First-principles data

formula & space group & case & theory & remark & result & experimental value \\
\hline
K2PtTe2 & Immm & - & r²SCAN & - & ΔE$_{f}$ -1.0 eV/atom & - \\
Ga1 Li1 Pt2 & Fm$\bar{3}$m & - & r²SCAN & - & theoretical density 14.35 g/cc; atomization energy per atom 4.70 eV/atom; density of states at the Fermi level 0.51 per eV per atom & - \\
Ge1 N4 Sn1 Zn2 & I$\bar{4}$2m & - & HSE & - & calculated electronic band gap 1.8 eV & - \\
As2 K2 Si1 & Ibam & - & GGA-PBE & - & ΔE$_{f}$ -0.5 eV/atom & - \\
Al3 C3 Nd1 & P$\bar{6}$m2 & - & r²SCAN+rVV10 & 4f moments left out & magnetic moment per atom 0.0 μ_B/atom & - \\
AgCuNiF6 & Pc & - & r²SCAN+U & - & theoretical density 5.12 g/cc; energy above the convex hull of competing phases 44 meV/atom; density of states at the Fermi level 0.11 per eV per atom & - \\
Eu2 F6 Li1 Rb1 & P4/nmm & - & GGA-PBE & - & cell volume per atom 16 Å³ per atom & - \\
F1 Li2 O2 V1 & P$\bar{3}$m1 & - & r²SCAN+U & - & cell volume per atom 9 Å³ per atom & - \\
Ir3 Na1 O4 & Pm$\bar{3}$n & - & GGA-PBE & - & maximum local moment m$_{max}$ 0.23 Bohr magnetons; magnetisation μ$_{0M}$ 0.16 T; abs(P(E$_{F}$)) 38 %; energy of the lowest non-ferromagnetic order relative to the ferromagnetic state 3.2 meV per magnetic atom & - \\
Co1 Na2 O4 Ti1 & Imma & - & r²SCAN & - & ΔE$_{f}$ -2.2 eV/atom & - \\
In1 Na1 Rb2 Sb2 & Ibam & - & GGA-PBE & - & magnetic moment per atom 0.0 μ_B/atom & - \\
Cu2SnO2 & P21/c & - & r²SCAN & - & cell volume per atom 14 Å³ per atom & - \\
F1 Lu1 O1 & P4/nmm & - & r²SCAN & - & theoretical density 10.51 g/cc; energy above the convex hull of competing phases 122 meV/atom & - \\
Hf5 Si3 & P6$_{3}$/mcm & - & r²SCAN & - & ΔE$_{f}$ -0.8 eV/atom & formation enthalpy -133.5 kcal/mol, or -0.7236 eV/atom (298 K) \\
Lu4 O12 Sn3 & P$\bar{1}$ & - & r²SCAN & - & cell volume per atom 13 Å³ per atom & - \\
Cr2 Mo1 Na3 O6 & C2/m & - & r²SCAN & the magnetic order is undecided & magnetic moment per atom 0.2 μ_B/atom & - \\
Ba2 Ga1 Mn1 O5 & Imma & - & r²SCAN+U & - & maximum local moment m$_{max}$ 3.62 Bohr magnetons; magnetisation μ$_{0M}$ 0.35 T; abs(P(E$_{F}$)) 100 %; energy of the lowest non-ferromagnetic order relative to the ferromagnetic state 13 meV per magnetic atom & - \\
B1 Fe1 W1 & P$\bar{6}$2m & - & r²SCAN & - & calculated electronic band gap 0.0 eV & - \\
F4 Hf1 & Cmcm & - & GGA-PBE & - & theoretical density 7.23 g/cc; energy above the convex hull of competing phases 50 meV/atom; atomization energy per atom 5.88 eV/atom & F4 Hf1 (C2/c): cohesive energy 5.97 eV per atom (heats of formation); F4 Hf1 (monoclinic, C2/c): density 7.13 g/cm³ \\
Co1 Ga1 Mn2 & R$\bar{3}$m & transition: Néel & GGA-PBE & - & magnetic disordering energy 89 meV per spin; retention of local moment size upon spin disordering 97 %; P(spin-disordered) − P(spin-ordered) 0.2 GPa & - \\
U3Be2 & P6/mmm & - & r²SCAN & - & magnetic moment per atom 0.0 μ_B/atom & - \\
C2 Li2 Ta1 & P$\bar{3}$m1 & - & GGA-PBE & - & calculated electronic band gap 0.0 eV & - \\
hexagonal MnNiGa & P6$_{3}$/mmc & - & GGA-PBE & - & cell volume per atom 13 Å³ per atom & - \\
Co1 Ni1 Pd2 & I4/mmm & - & r²SCAN & - & magnetic moment per atom 0.9 μ_B/atom & - \\
Ac1 Al1 F6 & R$\bar{3}$m & gap: HSE06, wavelength: 150, thickness: 500 & r²SCAN+rVV10 with independent particles and HSE06's gap, at 150 nm & - & refractive index at 150 nm (for photon energies below the direct gap) 1.68; birefringence at 150 nm (if below the direct band gap) 0.027 & - \\
Cs1 Cu1 Se4 W1 & I$\bar{4}$ & - & an optimally tuned hybrid (PBE-based, with a spin-orbit correction) & - & offset of the lowest direct gap above the band gap, calculated with the optimally tuned hybrid 0.35 eV & - \\
Cl1 O1 Y1 & I4/mmm & - & HSE & - & calculated minimum direct band gap 6.20 eV & - \\
Al5 Au1 Po8 & P$\bar{4}$2m & - & HSE & - & calculated electronic band gap 0.6 eV & - \\
Al5 Cu1 La2 Pd2 & Ibam & - & r²SCAN & - & magnetic moment per atom 0.0 μ_B/atom & - \\
Cr2 Cu1 Mn2 O8 & C2/m & - & r²SCAN & - & theoretical density 5.24 g/cc; energy above the convex hull of competing phases 105 meV/atom; atomization energy per atom 4.96 eV/atom & - \\
Bi1 Ir1 Rh3 Sb3 & Pm & - & r²SCAN & - & magnetic moment per atom 0.0 μ_B/atom & - \\
Li8TlPb & R-3m & no spin & r²SCAN & - & cell volume per atom 19 Å³ per atom & - \\